According to transition-state theory on r²SCAN+rVV10, the reaction Si-O + HCl → Si-Cl + H-O of one molecule with one Si-O bond in compacted amorphous SiO2 (at one 1.65 Å bond picked for a low product, with the attacked Si bonded to 4 O, and the leaving O to 2 Si at an angle of 123° to the bond) (remark: not checked against measurements; the glass is a bond-switching model; no tunnelling or back reaction) has a log10 prefactor (s⁻¹, incl. ZPE term, 25 °C) of 13.8, a log10 of the reaction rate constant k in s⁻¹ at 400 °C, starting from the molecular precursor state beside the bond of 8.6, a log10 per-bond rate (s⁻¹, equilibrated with 1 bar of gas, 400 °C) of -2.9, a log10 prefactor (s⁻¹, incl. ZPE term, 400 °C) of 13.2, a log10 of the reaction rate constant k in s⁻¹ at 900 °C, starting from the molecular precursor state beside the bond of 10.3 and a log10 per-bond rate (s⁻¹, equilibrated with 1 bar of gas, 900 °C) of 0.8.
At the transition-state theory on r²SCAN+rVV10 level, the reaction Hf-O + NH3 → Hf-NH2 + H-O of one molecule with one Hf-O bond in amorphous Hf2Si2O5N2 (at one 2.02 Å bond picked for a low transition state, with the attacked Hf bonded to 6 O, and the leaving O to 2 Hf at an angle of 104° to the bond) (remark: not checked against measurements; a learned potential made the glass; other bonds change too; includes the molecule's move from another atom, where it may react more easily; rough, as the saddle's unstable mode wasn't resolved; no tunnelling or back reaction) shows a log10 prefactor (s⁻¹, incl. ZPE term, 25 °C) of 14.2, a log10 prefactor (s⁻¹, incl. ZPE term, 400 °C) of 13.5 and a log10 prefactor (s⁻¹, incl. ZPE term, 900 °C) of 13.3.
At the transition-state theory on r²SCAN+rVV10 level, the reaction Si-H + H2 → Si-H + H2 of one molecule with one Si-H bond in silicon-rich amorphous SiN:H network in which H makes up 13% of the atoms (Si52N56H16 cell) (at one 1.5 Å bond picked for a low transition state, with the attacked Si bonded to 1 H, 1 N and 2 Si, and the leaving H to 1 Si) (remark: not checked against measurements; the glass is a bond-switching model; a higher saddle may lie on the way; no tunnelling or back reaction) shows a log10 prefactor (s⁻¹, incl. ZPE term, 900 °C) of 13.3.
At the transition-state theory on r²SCAN+rVV10 level, the reaction Si-CH3 + CH3OH → Si-OCH3 + CH4 of one molecule with one Si-CH3 bond in organosilicate glass (SiCOH) with CH3/Si = 1 (Si22C22O33H66 model) (at one 1.85 Å bond picked for a low transition state, with the attacked Si bonded to 2 O and 2 C, and the leaving C to 3 H and 1 Si at angles of 111°, 111° and 112° to the bond) (remark: not checked against measurements; the glass is a bond-switching model; no tunnelling or back reaction) shows a log10 prefactor (s⁻¹, incl. ZPE term, 900 °C) of 12.9.
According to transition-state theory on r²SCAN+rVV10, the reaction Si-OH + CH3OH → Si-OCH3 + H2O of one molecule with one Si-OH bond in a-SiO2 with OH:Si = 1:6 (Si36O75H6 cell) (at one 1.61 Å bond picked as typical, with the attacked Si bonded to 4 O, and the leaving O to 1 H and 1 Si at an angle of 123° to the bond) (remark: not checked against measurements; the glass is a bond-switching model; other bonds change too; includes the molecule's move from another atom, where it may react more easily; no tunnelling or back reaction) has a log10 prefactor (s⁻¹, incl. ZPE term, 25 °C) of 14.3, a log10 of the reaction rate constant k in s⁻¹ at 400 °C, starting from the molecular precursor state beside the bond of 0.7, a log10 prefactor (s⁻¹, incl. ZPE term, 400 °C) of 13.5, a log10 of the reaction rate constant k in s⁻¹ at 900 °C, starting from the molecular precursor state beside the bond of 6.0 and a log10 prefactor (s⁻¹, incl. ZPE term, 900 °C) of 13.3.
At the transition-state theory on r²SCAN+rVV10 level, the reaction Si-O + HF → Si-F + H-O of one molecule with one Si-O bond in amorphous phase of Y2Si2O7 (at one 1.67 Å bond picked as typical, with the attacked Si bonded to 4 O, and the leaving O to 2 Si at an angle of 123° to the bond) (remark: not checked against measurements; a learned potential made the glass; other bonds change too; the highest of 2 saddles; the H passes by way of another atom; rough, as the saddle's unstable mode wasn't resolved; a higher saddle may lie on the way; no tunnelling or back reaction) shows a log10 prefactor (s⁻¹, incl. ZPE term, 25 °C) of 11.5, a log10 prefactor (s⁻¹, incl. ZPE term, 400 °C) of 12.0 and a log10 prefactor (s⁻¹, incl. ZPE term, 900 °C) of 12.2.
According to transition-state theory on r²SCAN+rVV10, the reaction Si-H + HBr → Si-Br + H2 of one molecule with one Si-H bond in hydrogenated amorphous silicon carbide (SiC:H) with 42% H (modelled as Si40C44H60) (at one 1.48 Å bond picked as typical, with the attacked Si bonded to 1 H and 3 C, and the leaving H to 1 Si) (remark: not checked against measurements; the glass is a bond-switching model; no tunnelling or back reaction) has a log10 prefactor (s⁻¹, incl. ZPE term, 25 °C) of 12.3, a log10 of the reaction rate constant k in s⁻¹ at 400 °C, starting from the molecular precursor state beside the bond of 3.7, a log10 per-bond rate (s⁻¹, equilibrated with 1 bar of gas, 400 °C) of -8.3, a log10 prefactor (s⁻¹, incl. ZPE term, 400 °C) of 12.6, a log10 of the reaction rate constant k in s⁻¹ at 900 °C, starting from the molecular precursor state beside the bond of 7.6 and a log10 per-bond rate (s⁻¹, equilibrated with 1 bar of gas, 900 °C) of -2.4.
At the transition-state theory on r²SCAN+rVV10 level, the reaction Ge-O + CH3OH → Ge-OCH3 + H-O of one molecule with one Ge-O bond in amorphous GeO2 (at one 1.74 Å bond picked as typical, with the attacked Ge bonded to 4 O, and the leaving O to 2 Ge at an angle of 126° to the bond) (remark: not checked against measurements; a learned potential made the glass; other bonds change too; the highest of 2 saddles; includes the molecule's move from another atom, where it may react more easily; no tunnelling or back reaction) shows a log10 prefactor (s⁻¹, incl. ZPE term, 25 °C) of 14.7, a log10 of the reaction rate constant k in s⁻¹ at 400 °C, starting from the molecular precursor state beside the bond of 3.1, a log10 prefactor (s⁻¹, incl. ZPE term, 400 °C) of 13.6, a log10 of the reaction rate constant k in s⁻¹ at 900 °C, starting from the molecular precursor state beside the bond of 7.2 and a log10 prefactor (s⁻¹, incl. ZPE term, 900 °C) of 13.3.
At the transition-state theory on r²SCAN+rVV10 level, the reaction Si-O + H2S → Si-SH + H-O of one molecule with one Si-O bond in borophosphosilicate glass with three B and two P to 14 Si (modelled as Si28B6P4O75) (at one 1.61 Å bond picked as typical, with the attacked Si bonded to 4 O, and the leaving O to 2 Si at an angle of 150° to the bond) (remark: not checked against measurements; the glass is a bond-switching model; no tunnelling or back reaction) shows a log10 prefactor (s⁻¹, incl. ZPE term, 900 °C) of 11.1.
At the transition-state theory on r²SCAN+rVV10 level, the reaction As-Se + HF → As-F + H-Se of one molecule with one As-Se bond in amorphous phase of As2Se3 (at one 2.4 Å bond picked as typical, with the attacked As bonded to 3 Se, and the leaving Se to 2 As at an angle of 106° to the bond) (remark: not checked against measurements; a learned potential made the glass; the highest of 2 saddles; a higher saddle may lie on the way; no tunnelling or back reaction) shows a log10 prefactor (s⁻¹, incl. ZPE term, 900 °C) of 12.7.
At the transition-state theory on r²SCAN+rVV10 level, the reaction Si-O + HBr → Si-Br + H-O of one molecule with one Si-O bond in amorphous phase of Si4O5N2 (at one 1.61 Å bond picked as typical, with the attacked Si bonded to 3 O and 1 N, and the leaving O to 2 Si at an angle of 149° to the bond) (remark: not checked against measurements; a learned potential made the glass; the attacked bond doesn't fully break; no tunnelling or back reaction) shows a log10 prefactor (s⁻¹, incl. ZPE term, 25 °C) of 11.6, a log10 of the reaction rate constant k in s⁻¹ at 400 °C, starting from the molecular precursor state beside the bond of 7.3, a log10 per-bond rate (s⁻¹, equilibrated with 1 bar of gas, 400 °C) of -12.3, a log10 prefactor (s⁻¹, incl. ZPE term, 400 °C) of 12.3, a log10 of the reaction rate constant k in s⁻¹ at 900 °C, starting from the molecular precursor state beside the bond of 9.6 and a log10 per-bond rate (s⁻¹, equilibrated with 1 bar of gas, 900 °C) of -4.8.